Simulation summary

crystal, symmetry, case, experimental value, theory, remark, result
tetragonal Rb4HCl3, P4/mmm, -, -, PET-MAD-S 1.6 (machine-learned potential), -, C44 6.03 GPa; polycrystalline Poisson's ratio ν (Hill average) 0.249; polycrystalline longitudinal sound velocity 3.204 km s⁻¹; transverse elastic wave velocity in the polycrystal 1.853 km s⁻¹; Debye temperature derived from elastic moduli 187.7 K
tetragonal Pb2TiFeO6, P4/mmm, -, -, PET-OMat-S (machine-learned potential), -, C44 87.42 GPa; polycrystalline Poisson's ratio ν (Hill average) 0.285; polycrystalline longitudinal sound velocity 5.422 km s⁻¹; transverse elastic wave velocity in the polycrystal 2.974 km s⁻¹; Debye temperature derived from elastic moduli 426.5 K
tetragonal Zr2NbCN2, I4mm, -, -, PET-OMat-S (machine-learned potential), -, C44 122.7 GPa; polycrystalline Poisson's ratio ν (Hill average) 0.253; polycrystalline longitudinal sound velocity 7.776 km s⁻¹; transverse elastic wave velocity in the polycrystal 4.471 km s⁻¹; Debye temperature derived from elastic moduli 644.9 K
PbGe, F-43m, -, -, DFT-PBE, -, C44 21.24 GPa
CoCuAl2, R3m, -, -, MACE-MPA-0 (machine-learned potential), -, C44 46.13 GPa; polycrystalline Poisson's ratio ν (Hill average) 0.336; polycrystalline longitudinal sound velocity 5.792 km s⁻¹; transverse elastic wave velocity in the polycrystal 2.876 km s⁻¹; Debye temperature derived from elastic moduli 405.4 K
rhombohedral ScGaAl2O6, R3, -, -, MACE-MPA-0+D3(BJ) (machine-learned potential), -, C44 97.82 GPa; polycrystalline Poisson's ratio ν (Hill average) 0.287; polycrystalline longitudinal sound velocity 8.708 km s⁻¹; transverse elastic wave velocity in the polycrystal 4.761 km s⁻¹; Debye temperature derived from elastic moduli 743.2 K
tetragonal Gd2YO2, I4/mmm, -, -, MACE-MPA-0 (machine-learned potential), -, C44 17.68 GPa; polycrystalline Poisson's ratio ν (Hill average) 0.305; polycrystalline longitudinal sound velocity 4.127 km s⁻¹; transverse elastic wave velocity in the polycrystal 2.187 km s⁻¹; Debye temperature derived from elastic moduli 246.7 K
tetragonal ordered SnS0.5Se0.5, P4/mmm, -, -, DFT-PBEsol, -, C44 18.18 GPa
fcc Ru, -, -, "Ru (P63/mmc): longitudinal speed of sound = 6530 m/s, or 6.53 km/s, Debye temperature = 600 K (0 K); Ru (hcp, P63/mmc): Poisson's ratio = 0.25, transverse speed of sound = 3740 m/s", RPBE, -, C44 237.1 GPa; polycrystalline Poisson's ratio ν (Hill average) 0.240; polycrystalline longitudinal sound velocity 6.652 km s⁻¹; transverse elastic wave velocity in the polycrystal 3.892 km s⁻¹; Debye temperature derived from elastic moduli 533.2 K
face-centered cubic Al, -, -, "C44 = 28.21 GPa (single crystal, 293 K, adiabatic)", DFT (LDA), -, C44 44.43 GPa
hexagonal TaB2, P6_3/mmc, -, "TaB2 (P6/mmm): Debye temperature = 452 K (calorimetric, low-temperature heat capacity)", SevenNet-0 (machine-learned potential), -, C44 94.52 GPa; polycrystalline Poisson's ratio ν (Hill average) 0.310; polycrystalline longitudinal sound velocity 6.403 km s⁻¹; transverse elastic wave velocity in the polycrystal 3.357 km s⁻¹; Debye temperature derived from elastic moduli 521.2 K
cubic TaRu3, Pm-3m, -, -, r2SCAN+rVV10, -, C44 188.4 GPa; polycrystalline Poisson's ratio ν (Hill average) 0.302; polycrystalline longitudinal sound velocity 5.967 km s⁻¹; transverse elastic wave velocity in the polycrystal 3.180 km s⁻¹; Debye temperature derived from elastic moduli 433.9 K
R8 Si, R-3, -, -, DFT (LDA), -, C44 68.23 GPa
t-HfO2, -, -, HfO2 (phase not stated): Poisson's ratio = 0.25 (bulk value), PET-OMat-S (machine-learned potential), -, C44 12.76 GPa; polycrystalline Poisson's ratio ν (Hill average) 0.359
Ti2CuAl, P4/mmm, -, -, PET-OMat-S (machine-learned potential), -, C44 91.92 GPa; polycrystalline Poisson's ratio ν (Hill average) 0.354; polycrystalline longitudinal sound velocity 5.722 km s⁻¹; transverse elastic wave velocity in the polycrystal 2.720 km s⁻¹; Debye temperature derived from elastic moduli 367.6 K
cubic LiWRu2, Fm-3m, -, -, DFT-PBE, -, C44 88.92 GPa; polycrystalline Poisson's ratio ν (Hill average) 0.326; polycrystalline longitudinal sound velocity 5.381 km s⁻¹; transverse elastic wave velocity in the polycrystal 2.733 km s⁻¹; Debye temperature derived from elastic moduli 380.5 K
trigonal InGaAlP3, P3m1, in the unit cell of InGaAlAs3, -, PET-OMat-S (machine-learned potential), -, C44 33.55 GPa; polycrystalline Poisson's ratio ν (Hill average) 0.137; polycrystalline longitudinal sound velocity 5.117 km s⁻¹; transverse elastic wave velocity in the polycrystal 3.320 km s⁻¹; Debye temperature derived from elastic moduli 367.8 K
CsRb3I2Br2, I4/mmm, -, -, SevenNet-0 (machine-learned potential), -, C44 0.72 GPa; polycrystalline Poisson's ratio ν (Hill average) 0.387; polycrystalline longitudinal sound velocity 2.143 km s⁻¹; transverse elastic wave velocity in the polycrystal 0.921 km s⁻¹; Debye temperature derived from elastic moduli 83.90 K
tetragonal SrNbRu2Si2, P4mm, -, -, MACE-MPA-0 (machine-learned potential), -, C44 19.96 GPa; polycrystalline Poisson's ratio ν (Hill average) 0.331; polycrystalline longitudinal sound velocity 4.734 km s⁻¹; transverse elastic wave velocity in the polycrystal 2.381 km s⁻¹; Debye temperature derived from elastic moduli 293.5 K
Fe2Pt3Pd3, P4mm, -, -, MACE-MPA-0 (machine-learned potential), -, C44 116.1 GPa; polycrystalline Poisson's ratio ν (Hill average) 0.310; polycrystalline longitudinal sound velocity 4.796 km s⁻¹; transverse elastic wave velocity in the polycrystal 2.514 km s⁻¹; Debye temperature derived from elastic moduli 340.2 K
tetragonal BiBa2NbO6, P4/mmm, -, -, MACE-MPA-0 (machine-learned potential), -, C44 30.87 GPa
tetragonal Ti2Ru4RhAl3, P4mm, -, -, PET-OMat-S (machine-learned potential), -, C44 88.50 GPa
tetragonal Zn6STe5, P-4m2, -, -, PET-MAD-S 1.6 (machine-learned potential), -, C44 34.42 GPa; polycrystalline Poisson's ratio ν (Hill average) 0.283; polycrystalline longitudinal sound velocity 3.934 km s⁻¹; transverse elastic wave velocity in the polycrystal 2.164 km s⁻¹; Debye temperature derived from elastic moduli 239.7 K
tetragonal Ga3As2Sb, I-4m2, -, -, DFT-PBE, "doubtful: the k-mesh, or the interpolation on it, may be too coarse", C44 42.17 GPa; polycrystalline Poisson's ratio ν (Hill average) 0.248; empirically estimated Vickers hardness 5.097 GPa; polycrystalline longitudinal sound velocity 4.432 km s⁻¹; transverse elastic wave velocity in the polycrystal 2.564 km s⁻¹; Debye temperature derived from elastic moduli 286.4 K
ZnGeN2, R3m, -, -, PBE+D3(BJ), -, C44 68.44 GPa
trigonal ZrNb2CN2, P3m1, -, -, PET-OMAD-S (machine-learned potential), -, C44 171.6 GPa; polycrystalline Poisson's ratio ν (Hill average) 0.287; polycrystalline longitudinal sound velocity 7.478 km s⁻¹; transverse elastic wave velocity in the polycrystal 4.085 km s⁻¹; Debye temperature derived from elastic moduli 607.2 K
tetragonal La3ScAl2O9, P4/mmm, -, -, PET-OMat-S (machine-learned potential), -, C44 19.84 GPa
Zr3W3Sb2, R32, -, -, PET-MAD-S 1.6 (machine-learned potential), -, C44 78.74 GPa
InGaAs2, P3m1, -, -, SevenNet-l3i5+D3(BJ) (machine-learned potential), -, C44 21.75 GPa; polycrystalline Poisson's ratio ν (Hill average) 0.304; empirically estimated Vickers hardness 3.687 GPa; polycrystalline longitudinal sound velocity 4.014 km s⁻¹; transverse elastic wave velocity in the polycrystal 2.128 km s⁻¹; Debye temperature derived from elastic moduli 239.8 K
Nb4CP3, P3m1, -, -, PET-MAD-S 1.6 (machine-learned potential), -, C44 131.0 GPa; polycrystalline Poisson's ratio ν (Hill average) 0.289; polycrystalline longitudinal sound velocity 6.878 km s⁻¹; transverse elastic wave velocity in the polycrystal 3.746 km s⁻¹; Debye temperature derived from elastic moduli 505.7 K
tetragonal ZrWTe8, P422, -, -, PET-OMat-S (machine-learned potential), -, C44 10.14 GPa
rhombohedral Hg5Zn3SSe7, R3m, -, -, PET-OMat-S (machine-learned potential), -, C44 16.73 GPa